a-InGaZnO4 (cooling rate 3 K/ps), O atom (bonded to 1 In and 2 Ga; 2.58 Å from the defect) at an O vacancy holding one H (charge -1; as H on metal; the missing O was bonded to 3 In; nearest metals In at 1.9 Å, In at 1.9 Å, In at 2.0 Å, Zn at 2.9 Å and Ga at 3.5 Å) / HSE06 on r²SCAN geometries (remark: such values missed their lab check; a learned potential made the glass; metals trap two of the electrons, and in HSE06 such forms are almost never as stable as charge +1; includes a lasting rearrangement of the glass) / ¹⁷O NMR quadrupolar coupling parameter C_Q: 6.34 MHz